DFT results

We ran DFT-PBEsol on the Zr_Ce defect in tetragonal CeCoGe3 in I4mm (substitution level 1/5) and found that its DOS within ~0.4 eV of E_F is 1.765 states/eV per atom.